Computed values

| Compound | Symmetry | Case | experiment | Functional | Result |
|---|---|---|---|---|---|
| orthorhombic IrScH$_{3}$ | Cmcm, orthorhombic | - | - | r²SCAN | density 9.01 g/cm³; energy above competing phases -150 meV/atom; cohesive energy 4.28 eV/atom; states at Fermi level 0.10 per eV per atom |
| orthorhombic HAsO$_{2}$ | Pca2$_{1}$, orthorhombic | - | - | r2SCAN+D4 | density 3.28 g/cm³; energy above competing phases 42 meV/atom |
| trigonal HfBF | P$\bar{3}$m1, trigonal | - | - | PBEsol | density 9.09 g/cm³; states at Fermi level 0.16 per eV per atom |
| pyrite IrSe$_{2}$ | - | - | - | r²SCAN | density 10.49 g/cm³; energy above competing phases 130 meV/atom; cohesive energy 4.35 eV/atom; states at Fermi level 0.93 per eV per atom |
| MoB2 | Pmmn | - | MoB2 (phase not stated): density = 7.78 g/cm³ (X-ray density), cohesive energy = 446.1 kcal/mol (derived from formation enthalpy at 298 K) | r²SCAN | density 6.84 g/cm³; cohesive energy 6.35 eV/atom; states at Fermi level 0.173 per eV per atom |
| K2HgSnTe4 | I-42m | - | - | r2SCAN+rVV10 | density 5.58 g/cm³; energy above competing phases -24 meV/atom; cohesive energy 2.70 eV/atom |
| 1T-TaS$_{2}$ | - | - | density = 7.16 g/cm³ (1s, x-ray); TaS2 (phase not stated): cohesive energy = 5.87 eV per atom | r²SCAN | density 6.64 g/cm³; energy above competing phases 23 meV/atom; cohesive energy 5.80 eV/atom; states at Fermi level 0.51 per eV per atom |
| orthorhombic Nb$_{3}$InPb$_{2}$O$_{10}$ | Pmc2$_{1}$, orthorhombic | - | - | r²SCAN | density 6.64 g/cm³; energy above competing phases 79 meV/atom; cohesive energy 5.81 eV/atom |
| orthorhombic Al$_{7}$Ga$_{2}$ | Cmmm, orthorhombic | - | - | r²SCAN | density 3.73 g/cm³; energy above competing phases 29 meV/atom; cohesive energy 3.40 eV/atom; states at Fermi level 0.35 per eV per atom |
| In2Se3 | C2/m | - | In2Se3 (phase not stated): density = 5.7 g/cm³, cohesive energy = 3.05 eV per atom (heats of formation) | r²SCAN | density 5.63 g/cm³; cohesive energy 3.13 eV/atom |
| monoclinic RuP$_{6}$S$_{2}$ | C2/m, monoclinic | - | - | r²SCAN | density 3.60 g/cm³; energy above competing phases 86 meV/atom; cohesive energy 3.91 eV/atom |
| tetragonal SnClF | P4/nmm, tetragonal | - | - | PBEsol | density 5.04 g/cm³ |
| tetragonal Au$_{3}$BaGe | I4mm, tetragonal | - | - | PBE | density 11.03 g/cm³; energy above competing phases 20 meV/atom; cohesive energy 3.48 eV/atom; states at Fermi level 0.47 per eV per atom |
| BaTcRuB2 | I-4m2 | - | - | r²SCAN | density 6.44 g/cm³; cohesive energy 5.65 eV/atom; states at Fermi level 0.561 per eV per atom |
| hexagonal NbS | P$\bar{6}$m2, hexagonal | - | - | r²SCAN | density 6.65 g/cm³; energy above competing phases 73 meV/atom; cohesive energy 5.77 eV/atom; states at Fermi level 0.73 per eV per atom |
| La3Se4 | I-43d | - | - | r²SCAN | density 6.45 g/cm³; energy above competing phases 18 meV/atom; cohesive energy 5.43 eV/atom; states at Fermi level 0.97 per eV per atom |
| orthorhombic Ba$_{2}$HOBr | Cmme, orthorhombic | - | - | r2SCAN+rVV10 | density 4.80 g/cm³; energy above competing phases -1 meV/atom; cohesive energy 4.37 eV/atom |
| monoclinic NbO$_{2}$Cl | P2$_{1}$/m, monoclinic | - | - | optB86b-vdW | density 4.15 g/cm³; energy above competing phases 14 meV/atom |
| orthorhombic Cu$_{2}$LiRbCl$_{4}$ | I222, orthorhombic | - | - | r2SCAN+rVV10 | density 3.10 g/cm³; energy above competing phases 41 meV/atom; cohesive energy 3.39 eV/atom |
| wurtzite CdSe | P63mc | - | density = 5.74 g/cm³ (300 K), cohesive energy = 2.51 eV per atom (heats of formation) | r2SCAN+rVV10 | density 5.59 g/cm³; energy above competing phases -377 meV/atom; cohesive energy 2.74 eV/atom |
| trigonal Mg$_{2}$NaSb$_{2}$ | P$\bar{3}$m1, trigonal | no spin | - | r²SCAN | density 3.63 g/cm³; cohesive energy 2.38 eV/atom; states at Fermi level 0.688 per eV per atom |
| tetragonal BeAu$_{3}$Sr | P4mm, tetragonal | - | - | PBE | density 11.19 g/cm³; energy above competing phases -21 meV/atom; cohesive energy 3.42 eV/atom; states at Fermi level 0.32 per eV per atom |
| tetragonal GeTe$_{2}$ | I$\bar{4}$2d, tetragonal | - | - | r2SCAN+rVV10 | density 5.36 g/cm³; cohesive energy 3.04 eV/atom |
| hexagonal LiSrCO$_{3}$F | P$\bar{6}$, hexagonal | - | - | r²SCAN | density 3.51 g/cm³; energy above competing phases 53 meV/atom; cohesive energy 5.53 eV/atom |